Relaxed structures from a DFT study of Ni on Si's site at the Si core of the 90° Shockley partial in SiC (F-43m)

They can include metastable forms and reference structures, such as a clean host or a free molecule. Learned potentials proposed many of the starting structures, and made any amorphous part.

The defect in the dipole's cell (C288NiSi287, charge -1, net moment 1 μB), relaxed in r2SCAN:
576
Lattice="15.0888 -15.1411 0.0158 16.9147 15.1411 -0.0209 0 0 12.3218" pbc="T T T"
Si 13.84 -9.777 0.009
C 8.442 -7.881 0.015
C 13.824 -7.882 0.006
Si 15.61 -7.254 0.006
C 15.644 -5.364 0.005
C 20.928 -5.382 0.007
Si 22.7 -4.788 0.023
Si 6.6 -4.695 0.006
Si 17.431 -4.736 0.004
C 22.752 -2.9 0.024
C 27.846 -2.915 0.007
C 17.536 -2.846 0.001
Si 2.883 -2.196 0.008
Si 14.021 -2.194 0
C 2.639 -0.307 0.014
C 7.779 -0.327 0.022
Si 6.098 0.364 0.036
C 16.273 2.211 -0.003
C 27.271 2.159 0.004
C 5.88 2.257 0.003
C 11.073 2.353 0.001
Si 18.074 2.841 -0.006
Si 29.048 2.831 -0.008
Si 12.818 2.899 0.003
C 18.151 4.733 0.001
C 23.549 4.682 0.028
C 12.868 4.768 0.008
Si 25.352 5.334 0.004
Si 9.342 5.387 -0.008
Si 14.627 5.378 0.004
Si 19.948 5.354 0.004
C 9.341 7.246 0.001
C 14.637 7.257 0.006
C 19.965 7.251 0.002
Si 11.104 7.853 0.021
Si 16.4 7.889 0
Si 21.755 7.887 0.006
C 11.082 9.718 0.048
C 16.364 9.776 -0.005
C 21.729 9.785 -0.004
Si 12.828 10.356 0.005
Si 18.129 10.411 -0.008
C 18.034 12.3 -0.017
Si 14.473 12.909 -0.019
Si 10.878 0.51 0.141
Si 23.544 2.757 0.065
Si 24.523 -2.323 0.17
C 25.056 -0.498 0.606
Si 8.801 0.515 1.227
C 26.592 -0.492 1.315
C 13.057 -12.934 1.544
Si 14.821 -12.296 1.548
C 14.742 -10.406 1.547
C 20.031 -10.364 1.535
Si 16.512 -9.773 1.547
C 11.13 -7.884 1.545
C 16.493 -7.885 1.546
C 21.775 -7.876 1.543
Si 12.93 -7.25 1.547
Si 18.265 -7.254 1.544
C 18.292 -5.371 1.544
C 7.55 -5.298 1.545
C 12.964 -5.35 1.546
Si 20.067 -4.755 1.546
Si 9.369 -4.655 1.51
Si 14.769 -4.727 1.546
C 20.148 -2.869 1.54
C 14.874 -2.835 1.546
C 9.418 -2.741 1.458
Si 16.691 -2.204 1.539
Si 11.332 -2.149 1.527
C 22.169 -0.381 1.489
C 16.93 -0.318 1.523
Si 18.755 0.31 1.497
Si 30.181 0.313 1.507
C 3.259 2.23 1.535
C 13.649 2.221 1.543
C 18.958 2.199 1.528
C 8.452 2.333 1.493
Si 15.422 2.849 1.541
Si 20.792 2.804 1.533
Si 4.987 2.904 1.517
Si 10.199 2.948 1.531
C 15.496 4.738 1.543
C 20.846 4.709 1.542
C 26.245 4.667 1.538
C 10.222 4.8 1.544
Si 6.698 5.405 1.512
Si 11.988 5.382 1.547
Si 17.273 5.368 1.541
C 17.29 7.259 1.541
C 22.667 7.252 1.548
Si 13.747 7.874 1.548
Si 19.071 7.891 1.54
C 13.715 9.752 1.549
C 19.04 9.786 1.535
Si 15.463 10.397 1.536
Si 20.822 10.433 1.533
C 15.372 12.283 1.522
Si 17.113 12.931 1.521
C 16.896 14.823 1.511
Si 11.133 -9.801 1.551
Si 23.546 -7.292 1.552
Si 7.545 -7.227 1.558
C 23.542 -5.442 1.561
Si 25.291 -4.837 1.626
C 3.823 -2.815 1.554
Si 21.922 -2.272 1.554
Si 26.966 -2.328 1.554
Si 5.611 -2.128 1.556
C 11.751 -0.3 1.584
C 5.29 -0.249 1.61
Si 3.478 0.343 1.565
Si 13.49 0.329 1.555
Si 26.271 2.729 1.551
Si 22.654 5.33 1.567
C 11.99 7.247 1.558
C 25.263 -2.993 1.715
C 24.384 2.108 1.656
Si 23.918 0.233 1.869
C 9.127 -0.273 2.932
Si 8.612 -2.094 3.022
C 29.283 -0.334 3.009
Si 21.337 0.269 3.019
Si 27.405 0.266 2.962
Si 7.578 2.956 3.02
C 15.715 -12.926 3.089
Si 17.467 -12.287 3.092
C 12.053 -10.421 3.088
C 17.396 -10.402 3.089
Si 13.838 -9.781 3.087
Si 19.153 -9.761 3.083
C 8.443 -7.885 3.095
C 13.825 -7.886 3.086
C 19.132 -7.887 3.086
Si 15.61 -7.256 3.086
Si 20.895 -7.272 3.083
Si 10.238 -7.229 3.084
C 15.645 -5.365 3.085
C 20.902 -5.413 3.087
C 10.258 -5.307 3.072
Si 22.669 -4.845 3.093
Si 12.08 -4.702 3.087
Si 17.431 -4.737 3.084
Si 6.654 -4.63 3.088
C 22.675 -3.018 3.09
C 27.849 -2.901 3.101
C 12.166 -2.805 3.096
C 17.531 -2.848 3.081
C 6.648 -2.662 3.083
Si 2.867 -2.197 3.084
Si 14.02 -2.189 3.09
Si 19.322 -2.224 3.078
C 2.611 -0.307 3.087
C 14.297 -0.306 3.109
C 19.541 -0.335 3.057
Si 0.822 0.323 3.07
Si 10.879 0.349 3.099
Si 16.099 0.324 3.085
C 11.022 2.241 3.066
C 16.286 2.212 3.079
C 21.657 2.157 3.096
C 27.246 2.164 3.064
C 5.821 2.358 3.071
Si 18.084 2.841 3.073
Si 29.037 2.82 3.059
Si 12.791 2.855 3.079
C 12.848 4.738 3.086
C 18.159 4.735 3.078
C 23.546 4.681 3.128
C 7.577 4.812 3.05
Si 25.353 5.33 3.086
Si 9.342 5.402 3.076
Si 14.618 5.363 3.083
Si 19.956 5.359 3.082
C 14.629 7.246 3.086
C 9.338 7.257 3.085
C 19.977 7.264 3.079
Si 11.107 7.848 3.103
Si 16.395 7.883 3.08
Si 21.772 7.908 3.084
C 11.091 9.702 3.13
C 16.359 9.771 3.076
C 21.763 9.83 3.073
Si 12.827 10.359 3.094
Si 18.124 10.407 3.072
C 18.024 12.295 3.063
Si 14.467 12.918 3.055
Si 6.008 0.503 3.192
Si 23.532 2.758 3.185
Si 24.356 -2.347 3.268
C 23.843 -0.512 3.732
Si 8.102 0.514 4.231
C 22.302 -0.502 4.405
C 26.735 -0.379 4.547
C 13.041 -12.938 4.623
Si 14.814 -12.3 4.629
C 14.737 -10.409 4.63
C 20.03 -10.363 4.634
Si 11.152 -9.78 4.629
Si 16.508 -9.776 4.63
C 11.141 -7.875 4.623
C 16.49 -7.888 4.629
C 21.777 -7.875 4.624
Si 18.261 -7.258 4.627
Si 23.546 -7.282 4.639
Si 7.545 -7.23 4.634
Si 12.936 -7.246 4.626
C 12.971 -5.351 4.624
C 18.287 -5.377 4.627
C 23.544 -5.426 4.646
C 7.55 -5.301 4.628
Si 20.06 -4.768 4.626
Si 9.367 -4.661 4.623
Si 14.773 -4.728 4.626
C 20.133 -2.893 4.622
C 3.807 -2.832 4.619
C 14.881 -2.839 4.627
C 9.406 -2.737 4.62
Si 21.905 -2.329 4.612
Si 26.96 -2.271 4.632
Si 16.693 -2.204 4.624
Si 5.577 -2.142 4.618
C 16.931 -0.318 4.625
Si 3.42 0.334 4.639
Si 13.439 0.339 4.649
Si 18.735 0.314 4.605
Si 30.156 0.31 4.571
C 3.255 2.228 4.622
C 13.641 2.223 4.622
C 18.946 2.204 4.618
C 8.436 2.325 4.55
Si 15.422 2.846 4.618
Si 20.773 2.819 4.621
Si 26.341 2.808 4.637
Si 4.982 2.908 4.62
Si 10.193 2.903 4.599
C 15.494 4.736 4.622
C 20.839 4.72 4.627
C 26.281 4.711 4.621
C 10.215 4.771 4.61
Si 22.647 5.342 4.648
Si 6.699 5.405 4.598
Si 11.983 5.371 4.627
Si 17.273 5.365 4.619
C 11.987 7.238 4.639
C 17.289 7.256 4.62
C 22.664 7.258 4.629
Si 13.747 7.868 4.627
Si 19.069 7.887 4.619
C 13.716 9.743 4.627
C 19.036 9.78 4.612
Si 15.462 10.397 4.615
Si 20.816 10.423 4.611
C 15.369 12.287 4.601
Si 17.111 12.932 4.6
C 16.889 14.825 4.586
Si 25.3 -4.825 4.684
C 25.278 -2.972 4.74
Si 11.298 -2.15 4.652
C 5.16 -0.282 4.668
C 11.603 -0.27 4.691
C 24.558 2.142 4.741
Si 24.989 0.26 4.953
C 7.805 -0.293 5.91
Si 21.509 0.259 6.049
Si 8.317 -2.137 6.087
C 19.63 -0.338 6.104
C 29.363 -0.338 6.127
Si 27.569 0.264 6.082
C 21.688 2.157 6.138
C 5.879 2.252 6.139
C 11.078 2.353 6.15
Si 7.592 2.941 6.101
C 7.578 4.797 6.128
Si 9.344 5.389 6.15
C 18.031 12.299 6.143
Si 14.472 12.908 6.143
C 15.715 -12.927 6.172
Si 17.469 -12.288 6.176
C 12.056 -10.414 6.172
C 17.399 -10.4 6.172
Si 13.84 -9.777 6.172
Si 19.156 -9.752 6.171
C 8.443 -7.883 6.175
C 13.824 -7.883 6.169
C 19.14 -7.875 6.169
Si 15.609 -7.254 6.169
Si 20.909 -7.258 6.167
Si 10.241 -7.238 6.164
C 15.644 -5.363 6.168
C 20.927 -5.382 6.17
C 10.27 -5.33 6.152
Si 22.7 -4.788 6.185
Si 6.601 -4.697 6.167
Si 12.086 -4.711 6.166
Si 17.431 -4.736 6.167
C 22.752 -2.9 6.185
C 27.846 -2.915 6.168
C 6.522 -2.81 6.158
C 12.186 -2.819 6.169
C 17.536 -2.846 6.164
Si 2.877 -2.197 6.168
Si 14.024 -2.195 6.169
Si 19.333 -2.222 6.155
C 2.625 -0.309 6.195
C 14.28 -0.312 6.177
Si 0.819 0.321 6.166
Si 16.081 0.322 6.16
Si 6.052 0.355 6.16
C 16.274 2.211 6.162
C 27.27 2.159 6.166
Si 18.075 2.842 6.157
Si 23.544 2.757 6.226
Si 29.047 2.831 6.155
Si 12.824 2.901 6.161
C 18.152 4.733 6.162
C 23.549 4.682 6.189
C 12.869 4.768 6.167
Si 25.352 5.332 6.164
Si 14.628 5.379 6.164
Si 19.948 5.354 6.165
C 9.34 7.245 6.159
C 14.636 7.257 6.167
C 19.965 7.252 6.162
Si 11.103 7.852 6.181
Si 16.4 7.888 6.16
Si 21.755 7.887 6.166
C 11.082 9.717 6.208
C 16.363 9.776 6.156
C 21.729 9.787 6.154
Si 12.827 10.356 6.166
Si 18.128 10.409 6.152
Si 24.522 -2.323 6.331
Si 10.908 0.504 6.274
C 25.056 -0.499 6.767
Si 8.796 0.512 7.241
C 26.591 -0.492 7.476
C 9.391 -2.736 7.614
C 8.461 2.325 7.603
C 13.057 -12.935 7.708
Si 14.822 -12.296 7.712
C 14.742 -10.406 7.711
C 20.041 -10.383 7.7
Si 11.133 -9.801 7.713
Si 16.512 -9.774 7.711
C 11.13 -7.885 7.709
C 16.493 -7.886 7.708
C 21.778 -7.888 7.703
Si 12.929 -7.251 7.71
Si 18.265 -7.255 7.709
Si 23.547 -7.297 7.714
Si 7.544 -7.232 7.717
C 12.964 -5.351 7.71
C 18.293 -5.372 7.707
C 23.542 -5.446 7.721
C 7.546 -5.306 7.704
Si 20.067 -4.756 7.709
Si 9.361 -4.658 7.67
Si 14.769 -4.728 7.709
C 20.148 -2.87 7.702
C 3.822 -2.818 7.711
C 14.874 -2.836 7.712
Si 21.923 -2.273 7.715
Si 26.965 -2.329 7.716
Si 5.61 -2.159 7.72
Si 16.69 -2.205 7.703
Si 11.31 -2.143 7.694
C 22.17 -0.382 7.651
C 16.929 -0.319 7.691
Si 3.502 0.339 7.728
Si 13.46 0.331 7.73
Si 18.754 0.31 7.662
Si 30.179 0.312 7.672
C 3.278 2.224 7.697
C 13.638 2.222 7.706
C 18.957 2.198 7.691
Si 26.271 2.729 7.713
Si 15.415 2.848 7.704
Si 20.792 2.804 7.695
Si 5.013 2.882 7.684
Si 10.199 2.952 7.68
C 15.493 4.737 7.704
C 20.845 4.708 7.704
C 26.244 4.667 7.699
C 10.221 4.802 7.698
Si 22.653 5.328 7.728
Si 6.708 5.389 7.68
Si 11.987 5.382 7.707
Si 17.271 5.367 7.702
C 11.989 7.247 7.718
C 22.665 7.249 7.709
C 17.289 7.258 7.701
Si 13.747 7.874 7.708
Si 19.069 7.89 7.701
C 13.714 9.752 7.71
C 19.039 9.785 7.695
Si 15.463 10.396 7.697
Si 20.82 10.427 7.694
C 15.373 12.282 7.684
Si 17.113 12.931 7.683
C 16.894 14.822 7.681
Si 25.291 -4.839 7.787
C 5.365 -0.269 7.771
C 11.701 -0.286 7.765
C 24.384 2.107 7.817
C 25.263 -2.994 7.876
Si 23.919 0.232 8.03
C 8.946 -0.252 8.918
Si 27.404 0.266 9.124
C 15.726 -12.927 9.25
C 12.052 -10.421 9.25
C 17.402 -10.405 9.249
Si 13.837 -9.781 9.249
Si 19.161 -9.771 9.246
C 13.824 -7.886 9.248
C 19.136 -7.895 9.246
Si 15.609 -7.257 9.248
Si 20.9 -7.28 9.245
Si 10.235 -7.225 9.245
C 15.645 -5.367 9.247
C 20.904 -5.419 9.248
C 10.252 -5.3 9.233
Si 12.074 -4.697 9.248
Si 17.431 -4.737 9.246
Si 6.646 -4.647 9.248
C 17.533 -2.849 9.243
C 6.627 -2.705 9.24
Si 2.875 -2.2 9.249
Si 19.322 -2.225 9.239
Si 8.542 -2.075 9.178
C 2.642 -0.31 9.248
C 19.543 -0.336 9.218
C 29.281 -0.335 9.171
Si 0.837 0.322 9.232
Si 16.087 0.322 9.247
Si 21.337 0.268 9.18
C 16.279 2.211 9.24
C 27.246 2.164 9.225
C 5.873 2.302 9.23
C 10.999 2.257 9.225
Si 18.08 2.839 9.235
Si 29.037 2.82 9.221
Si 7.633 2.89 9.21
Si 12.772 2.856 9.241
C 12.844 4.739 9.246
C 18.156 4.733 9.24
C 7.587 4.778 9.207
Si 25.352 5.33 9.247
Si 9.342 5.391 9.241
Si 14.614 5.363 9.244
Si 19.953 5.356 9.243
C 14.629 7.246 9.246
C 9.339 7.251 9.245
C 19.974 7.26 9.24
Si 16.395 7.882 9.242
Si 21.768 7.902 9.245
C 16.36 9.771 9.237
C 21.756 9.819 9.234
Si 18.125 10.407 9.234
C 18.029 12.296 9.224
Si 14.467 12.918 9.216
Si 17.481 -12.29 9.254
C 8.441 -7.885 9.256
Si 22.669 -4.848 9.254
C 22.675 -3.02 9.251
C 27.849 -2.901 9.263
C 12.153 -2.801 9.258
Si 14.01 -2.19 9.252
C 14.276 -0.307 9.273
Si 10.748 0.382 9.257
C 21.657 2.156 9.257
Si 23.532 2.758 9.346
C 23.545 4.681 9.289
Si 11.106 7.846 9.265
C 11.091 9.701 9.291
Si 12.827 10.359 9.255
Si 24.356 -2.348 9.429
Si 6.125 0.463 9.354
C 23.843 -0.513 9.893
Ni 8.139 0.378 10.487
C 22.303 -0.503 10.566
C 26.734 -0.379 10.708
Si 30.159 0.31 10.729
C 16.895 14.824 10.741
C 13.043 -12.938 10.782
Si 14.817 -12.301 10.787
C 14.738 -10.41 10.789
C 20.043 -10.38 10.789
Si 11.151 -9.778 10.79
Si 16.51 -9.777 10.788
C 11.14 -7.871 10.784
C 16.49 -7.889 10.788
C 21.781 -7.886 10.784
Si 18.262 -7.26 10.784
Si 23.548 -7.287 10.801
Si 7.543 -7.23 10.796
Si 12.935 -7.245 10.786
C 18.288 -5.378 10.786
C 23.545 -5.429 10.807
C 7.546 -5.306 10.789
C 12.969 -5.35 10.782
Si 20.061 -4.77 10.785
Si 25.301 -4.827 10.845
Si 14.772 -4.728 10.785
Si 9.354 -4.644 10.781
C 20.134 -2.894 10.783
C 3.813 -2.831 10.783
C 14.88 -2.84 10.784
C 9.38 -2.712 10.775
Si 21.905 -2.33 10.773
Si 26.96 -2.272 10.793
Si 5.595 -2.157 10.783
Si 16.691 -2.206 10.782
Si 11.267 -2.142 10.807
C 5.247 -0.286 10.821
C 11.523 -0.258 10.842
C 16.93 -0.32 10.781
Si 3.467 0.337 10.793
Si 13.398 0.342 10.802
Si 18.734 0.314 10.763
C 3.277 2.226 10.779
C 13.626 2.223 10.782
C 18.945 2.203 10.778
C 8.445 2.339 10.753
Si 15.412 2.845 10.778
Si 20.772 2.818 10.782
Si 26.341 2.808 10.798
Si 5.016 2.884 10.786
Si 10.17 2.903 10.775
C 15.49 4.735 10.783
C 20.838 4.718 10.788
C 26.28 4.712 10.782
C 10.22 4.779 10.778
Si 22.646 5.341 10.809
Si 6.713 5.385 10.758
Si 11.981 5.373 10.791
Si 17.27 5.364 10.78
C 11.989 7.241 10.801
C 17.288 7.255 10.781
C 22.663 7.256 10.79
Si 13.747 7.869 10.789
Si 19.069 7.886 10.78
C 13.717 9.745 10.789
C 19.037 9.78 10.773
Si 15.463 10.398 10.776
Si 20.817 10.422 10.774
C 15.372 12.288 10.762
Si 17.114 12.932 10.761
C 25.278 -2.973 10.901
C 24.558 2.142 10.902
Si 24.988 0.259 11.114
Si 21.51 0.259 12.209
Si 27.57 0.265 12.241
C 15.718 -12.927 12.327
Si 17.472 -12.289 12.33
C 12.056 -10.414 12.331
C 17.4 -10.4 12.327
Si 19.158 -9.752 12.321
C 19.141 -7.875 12.324
Si 20.91 -7.259 12.323
Si 10.24 -7.233 12.323
C 10.267 -5.322 12.308
Si 12.084 -4.708 12.32
C 6.519 -2.817 12.32
C 12.185 -2.817 12.316
Si 19.333 -2.222 12.314
Si 8.309 -2.106 12.283
C 14.277 -0.311 12.317
C 19.63 -0.339 12.263
C 29.363 -0.338 12.285
Si 0.827 0.322 12.315
Si 16.079 0.323 12.309
C 21.689 2.157 12.298
Si 7.605 2.924 12.267
C 7.578 4.796 12.306
